DFT results

magnesium tin fluoride MgSnF₆ (R3̄) by LDA => formation enthalpy -2.86 eV per atom
CsRbNa2TiTe4 (P2) by PBEsol => harmonic average of the effective mass of holes over crystal directions 0.817 m0, maximum zone-centre vibrational frequency of the computational cell 284.4 1/cm, Cs₂Na₂TiTe₄–Rb₂Na₂TiTe₄ mixing energy (C222 endmembers as reference) -1.195 meV atom⁻¹
BaLaSi₂Ge₂ (P3̄m1), same cell size and shape as BaLaAl₂Ge₂ by PBEsol => bulk resistivity at room temperature 58.8 micro-ohm cm
KNaTiF6 (P312), +2% biaxial strain in the (10-10) plane by DD-RSH-CAM => calculated minimum direct band gap 12.64 eV
Sn5GeSi3C3 (Cm) by r2SCAN (remark: without LO-TO splitting) => highest-frequency Γ mode without LO–TO splitting 576 1/cm
MgSiO₃ (C2/m) by r2SCAN => cell length a 12.50 Å, b lattice parameter 2.891 Å, length of lattice vector c 5.593 Å, density 3.355 g/cm3, nearest-neighbor distance averaged over all atoms 1.696 Å, lattice angle β of the conventional cell 100.5 degrees [expt.: MgSiO3 (phase not stated): density = 3.192 g/cm³ (298 K)]
Th2N2BrCl (P4mm) by r2SCAN => density 8.143 g/cm3, nearest-neighbor distance averaged over all atoms 2.661 Å, mean Cl–neighbor distance (13 nearest neighbors) 3.379 Å, mean Br–neighbor distance (13 nearest neighbors) 3.436 Å
rubidium lithium zinc fluoride RbLiZnF₆ (P312), +1.5% uniaxial deformation along [0001] by BEEF-vdW => volume 16.9 Å3/atom
Hf2SnSiO8 (Cmm2) by PBEsol => formation enthalpy -2.78 eV per atom
Ag₄Cu intermetallic (Fmmm) by r2SCAN => DOS within ~0.4 eV of E_F 0.257 states/eV per atom
LaPdGeN (P4/nmm) by optPBE-vdW => DOS within ~0.2 eV of E_F 0.431 states/eV per atom
SnSi3 (R3m), +0.8% biaxial strain in the (0001) plane by B1WC => calculated E_gap 0.89 eV
cesium cadmium thallium fluoride CsCdTlF₄ (I4mm) by PBEsol => harmonic average of the effective mass of holes over crystal directions 2.021 m0
SrLi₂SiTe₄ (I4̄2m) by MACE-MPA-0 (machine-learned potential) => volume 30.1 Å3/atom
scandium zirconium titanium phosphide ScZrTi₂P₂ (I4mm) by PBEsol => volume 16.0 Å3/atom
Cd₄SSeTe₂ (R3m), -0.5% equibiaxial strain in (0001) by PBEsol (remark: without LO-TO splitting) => highest-frequency Γ mode without LO–TO splitting 265 1/cm
Hg₂Te₂Se₃S (Cm), +0.75% equibiaxial strain in (001) by r2SCAN+D3(BJ) => volume 27.2 Å3/atom
Li₂SiF₆ (P3̄1m) by SevenNet-0 (machine-learned potential) (remark: without LO-TO splitting) => highest-frequency Γ mode without LO–TO splitting 624 1/cm
barium scandium copper telluride BaScCuTe₃ (Cmcm) by PBEsol => Voigt–Reuss–Hill shear modulus 24.18 GPa, Young's modulus E in the Hill approximation 61.30 GPa, polycrystalline Poisson's ratio ν (Hill average) 0.268, polycrystalline P-wave velocity 3.506 km s⁻¹, S-wave velocity of the polycrystalline material 1.975 km s⁻¹, θ_D from the mean sound velocity 215.3 K
palladium nickel silicide PdNiSi (P4/nmm) by PBEsol => basal-plane resistivity scaling figure of merit (ρ_0λ) 24.51 10⁻¹⁶ Ω m², ρλ product along [001] 31.01 10⁻¹⁶ Ω m², polycrystalline Poisson's ratio ν (Hill average) 0.339, polycrystalline P-wave velocity 5.986 km s⁻¹, S-wave velocity of the polycrystalline material 2.957 km s⁻¹, θ_D from the mean sound velocity 426.7 K
Ca₂Pd₂In intermetallic (Immm) by r2SCAN => density 5.898 g/cm3, nearest-neighbor distance averaged over all atoms 2.853 Å, cell length a 4.463 Å, b lattice parameter 5.855 Å, length of lattice vector c 8.788 Å, ⟨d_NN⟩ (In site, 4-fold coordination) 2.716 Å
MoNb₂CN₂ (I4/mmm) by r2SCAN => density 8.291 g/cm3, nearest-neighbor distance averaged over all atoms 2.145 Å, cell length a 3.104 Å, length of lattice vector c 13.38 Å, ⟨d_NN⟩ (Mo site, 6-fold coordination) 2.212 Å
potassium iron fluoride KFeF₆ (R3̄m) by r2SCAN (remark: without LO-TO splitting) => highest-frequency Γ mode without LO–TO splitting 680 1/cm
InGa₄As₂Sb₃ (R3m), +0.75% uniaxial deformation along [0001] by PET-OMat-S (machine-learned potential) => energy difference ΔE with respect to the unstrained lattice 0.444 meV atom⁻¹, σ (uniaxial, tension positive) 0.663 GPa
cadmium mercury zinc telluride CdHg₂ZnTe₄ (P4̄m2) by PBEsol+D3(BJ) => volume 32.1 Å3/atom
indium scandium phosphide In₂Sc₃P₅ (C2/m) by PET-OMAD-S (machine-learned potential) => θ_D from the mean sound velocity 380.4 K
Na₃HF₂ (Immm), +1.6% uniaxial deformation along [001] by r2SCAN => cell length a 3.276 Å, b lattice parameter 4.631 Å, length of lattice vector c 10.03 Å, density 2.357 g/cm3, nearest-neighbor distance averaged over all atoms 2.310 Å, shortest H–neighbor distance in the first coordination shell 2.315 Å
PbCd₂SSe₂ (P3m1) by LDA => elastic stiffness coefficient c44 39.72 GPa, polycrystalline Poisson's ratio ν (Hill average) 0.304, polycrystalline P-wave velocity 3.924 km s⁻¹, S-wave velocity of the polycrystalline material 2.082 km s⁻¹, θ_D from the mean sound velocity 244.7 K
MgBeSi2As4 (I-4) by LDA => calculated E_gap 1.02 eV
ZrAg₂In intermetallic (F4̄3m) by r2SCAN => volume 19.5 Å3/atom
Ga₃P₂Sb (I4̄m2), +0.8% equibiaxial strain in (001) by r2SCAN => volume 23.1 Å3/atom
barium zirconium titanium nitride Ba₂ZrTiN₄ (I4̄), same cell size and shape as Ba₂HfZrN₄ by PBEsol => lowest zone-center optical phonon frequency (negative if imaginary) 81.16 1/cm, one-third of the trace of the high-frequency dielectric tensor 7.276, orientationally averaged refractive index in the long-wavelength limit 2.697, signed birefringence (n_ε − n_ω) -0.127